We ran transition-state theory on RPBE-D3(0) on r2SCAN+rVV10 geometries on one CO molecule on free-standing monolayer h-BN with a six-atom hole (one ring) whose 6 rim atoms each carry one H (remark: not checked against measurements; rough, by a factor of ten or more; no tunnelling) and found that its common logarithm of the passage rate in s⁻¹ through one opening from gas at 1 bar and 25 °C is -13.9 and its common logarithm of the passage rate in s⁻¹ through one opening from gas at 1 bar and 400 °C is -3.3.
When one H2 molecule on free-standing graphene with a divacancy is calculated with transition-state theory on rev-vdW-DF2 on r2SCAN+rVV10 geometries (remark: not checked against measurements; the molecule can also react with the sheet; rough, by a factor of ten or more; no tunnelling), the common logarithm of the passage rate in s⁻¹ through one opening from gas at 1 bar and 25 °C is -71.1 and the common logarithm of the passage rate in s⁻¹ through one opening from gas at 1 bar and 400 °C is -28.0.
When one He atom on free-standing graphene with a ten-atom hole (two fused rings) whose 8 rim atoms each carry one H is calculated with transition-state theory on RPBE-D3(0) on r2SCAN+rVV10 geometries (remark: not checked against measurements; rough, by a factor of ten or more; no tunnelling), the common logarithm of the passage rate in s⁻¹ through one opening from gas at 1 bar and 25 °C is 6.4 and the common logarithm of the passage rate in s⁻¹ through one opening from gas at 1 bar and 400 °C is 7.2.
When one Ne atom on free-standing monolayer 1H-MoS2 with one Mo vacancy is calculated with transition-state theory on rev-vdW-DF2 on r2SCAN+rVV10 geometries (remark: not checked against measurements; rough, by a factor of ten or more; no tunnelling), the common logarithm of the passage rate in s⁻¹ through one opening from gas at 1 bar and 25 °C is -34.6 and the common logarithm of the passage rate in s⁻¹ through one opening from gas at 1 bar and 400 °C is -11.9.
When a single CH4 molecule on pristine unsupported hexagonal BL SiO2 is calculated with transition-state theory on rev-vdW-DF2 on r2SCAN+rVV10 geometries (remark: not checked against measurements; rough, by a factor of ten or more; no tunnelling), the common logarithm of the passage rate in s⁻¹ through one opening from gas at 1 bar and 25 °C is -29.6 and the common logarithm of the passage rate in s⁻¹ through one opening from gas at 1 bar and 400 °C is -10.2.
We ran transition-state theory on r2SCAN+rVV10 on an isolated Ar atom on suspended pristine monolayer h-BN (remark: not checked against measurements; bonds of the sheet break open; rough, by a factor of ten or more; no tunnelling) and found that its common logarithm of the passage rate in s⁻¹ through one opening from gas at 1 bar and 25 °C is -223.0, its log10(prefactor/s⁻¹) for single-pore barrier crossing from the gas (p = 1 bar, T = 25 °C) is 5.3, its common logarithm of the passage rate in s⁻¹ through one opening from gas at 1 bar and 400 °C is -95.6 and its log10(prefactor/s⁻¹) for single-pore barrier crossing from the gas (p = 1 bar, T = 400 °C) is 5.6.
When the system of one O atom and a single unsupported 1H-MoS2 sheet without defects is calculated with transition-state theory on rev-vdW-DF2 on r2SCAN+rVV10 geometries (remark: not checked against measurements; bonds of the sheet break open; rough, by a factor of ten or more; no tunnelling), the base-10 logarithm of the through-sheet barrier-crossing rate in s⁻¹ (from the landing position, 25 °C) is -40.2 and the base-10 logarithm of the through-sheet barrier-crossing rate in s⁻¹ (from the landing position, 400 °C) is -10.8.
When a single N atom on pristine freestanding graphene is calculated with transition-state theory on HSE06-D3(BJ) on r2SCAN+rVV10 geometries (remark: not checked against measurements; bonds of the sheet break open; the atom probably desorbs more easily than it passes; rough, by a factor of ten or more; no tunnelling), the base-10 logarithm of the through-sheet barrier-crossing rate in s⁻¹ (from the landing position, 25 °C) is -64.4 and the base-10 logarithm of the through-sheet barrier-crossing rate in s⁻¹ (from the landing position, 400 °C) is -21.1.
When one Ar atom on free-standing graphene with a ten-atom hole (two fused rings) whose 8 rim atoms each carry one H is calculated with transition-state theory on rev-vdW-DF2 on r2SCAN+rVV10 geometries (remark: not checked against measurements; rough, by a factor of ten or more; no tunnelling), the common logarithm of the passage rate in s⁻¹ through one opening from gas at 1 bar and 25 °C is 2.6 and the common logarithm of the passage rate in s⁻¹ through one opening from gas at 1 bar and 400 °C is 4.8.
When one Kr atom on free-standing graphene with a six-atom hole (one ring) whose 6 rim atoms each carry one H is calculated with transition-state theory on rev-vdW-DF2 on r2SCAN+rVV10 geometries (remark: not checked against measurements; rough, by a factor of ten or more; no tunnelling), the common logarithm of the passage rate in s⁻¹ through one opening from gas at 1 bar and 25 °C is -41.6 and the common logarithm of the passage rate in s⁻¹ through one opening from gas at 1 bar and 400 °C is -15.2.